Computed values

r2SCAN+rVV10 with HSE06 band edges run on wurtzite InSb in P63mc, O on Sb's site (remark: further charges may be stable) finished: E(0/−1) - E_VBM = 0.27 eV, E_CBM - E(0/−1) = 0.10 eV
DFT (r2SCAN) run on L-Mg2NF, (101)-oriented surface, F-terminated, with Mg beneath finished: out-of-plane displacement of outer fluorine atoms (positive away from the slab centre) = 0.06 Å
DFT (r2SCAN) run on ScCuSi in P-62m, (11-21) surface, ending in CuSi over Sc finished: workfunction = 3.9 eV
DFT (r2SCAN) run on InTa0.35Nb0.65O4 in P2/c, random alloy finished: E_mix = -0.1 meV/atom, Ω (regular solution model) = -0.002 eV per shared site, calculated density = 6.92 g/cc, deviation from Vegard's law, (V − V_Vegard)/V_Vegard = 0.0 %
hybrid DFT (HSE06) run on β-Ga2O3 in C2/m, C on O's site next to N on O's site (remark: the host may rearrange around C_O(+2)) finished: binding energy E_b ((C_O–N_O)[+1] formed from C_O[+2] + N_O[−1], energy released on pairing) = 2.71 eV
r2SCAN+rVV10 with HSE06 band edges run on h-BN in P63/mmc, lithium-on-boron substitution finished: zero-phonon transition energy for electron capture by the q = 0 defect = 2.90 eV, Franck–Condon relaxation energy on electron trapping by the 0 charge state = 0.49 eV, mean phonon energy of the q → q − 1 electron-capture transition with q = 0 = 116 meV, classical energy barrier to non-radiative electron capture by the defect in charge state 0 = 2.98 eV, peak emission energy E_em for electron capture at charge 0 (if radiative) = 2.41 eV, PL band width W(300 K) for electron capture by the 0 state = 0.57 eV
DFT (r2SCAN) run on intermetallic Sc4IrZnGa2 in R-3m, (0001)-oriented surface, Sc-terminated, with Ga beneath finished: workfunction = 2.8 eV
DFT (r2SCAN) run on palladium gallium arsenide (Pd5GaAs) in P4/mmm, (100)-oriented surface, terminated by a half-occupied layer of Pd2Ga, with Pd3As beneath finished: surface energy = 1.3 J m⁻²
r2SCAN with HSE06 band edges run on Mg3Al2Si3O12 in Ia-3d, Al on Si's site (remark: further charges may be stable) finished: zero-phonon transition energy for electron capture by the q = 0 defect = 5.31 eV, Franck–Condon relaxation energy on electron trapping by the 0 charge state = 1.82 eV, mean phonon energy of the q → q − 1 electron-capture transition with q = 0 = 67 meV, lower bound on the HR factor for electron capture at charge 0 = 27.3, classical energy barrier to non-radiative electron capture by the defect in charge state 0 = 1.68 eV, peak emission energy E_em for electron capture at charge 0 (if radiative) = 3.49 eV
DFT (r2SCAN) run on low quartz (SiO2), carbon–arsenic defect pair (C_O–As_Si) (remark: As_Si–C_O can rearrange into a lower defect; the host may rearrange around As_Si–C_O(+2)) finished: metastable E(+3/+2) - E_VBM = -0.54 eV
DFT (r2SCAN) run on ScRh3Si7 in R-3c, (10-11) surface, ending in half a plane of RhSi over Si, Si, RhSi and Sc finished: surface energy = 1.7 J m⁻²
DFT (r2SCAN) run on kappa-Zr9Mo4B, (0001)-oriented surface, terminated by 3 Zr, with Zr3Mo3B beneath finished: workfunction = 3.2 eV
hybrid DFT (HSE06) run on cubic BAs, silicon–silicon defect pair (Si_B–Si_As) (remark: shallow levels aren't counted) finished: only stable defect charge = 0 e
r2SCAN+rVV10 run on C18H18Bi2Br6S4 in P-1 finished: formation energy per atom = -0.1 eV/atom
PBE0 run on cubic Sc2O3 in Ia-3, zirconium–nitrogen defect pair (Zr_Sc–N_O) finished: E(+3/+2) - E_VBM = 1.80 eV, E(+2/+1) - E_VBM = 1.95 eV, E(+1/0) - E_VBM = 2.03 eV, E(0/−2) - E_VBM = 5.86 eV
hybrid DFT (HSE06) run on (Ga0.375Al0.625)2O3 in C2/m, randomly substituted solid solution finished: calculated SOC-corrected band gap = 5.44 eV, calculated E_g^dir = 5.65 eV, calculated bandgap bowing coefficient b = 1.00 eV